* (11$\bar{2}$0) HfMoN$_2$ surface (P$\bar{6}$m2, hexagonal), film 4.5 angstroms in thickness: r²SCAN workfunction 3.74 eV
* (110) ZrVMnOs surface (F$\bar{4}$3m, cubic), film 6.6 angstroms in thickness: GGA-PBE (remark: doubtful) workfunction 4.36 eV
* (10$\bar{1}$0) TaSiC$_2$ surface (P6$_3$mc, hexagonal), film 13.9 angstroms in thickness: GGA-PBE workfunction 4.03 eV
* (100) HfTiB$_2$ surface (Pmn2$_1$, orthorhombic), film 4.7 angstroms in thickness: GGA-PBEsol workfunction 3.73 eV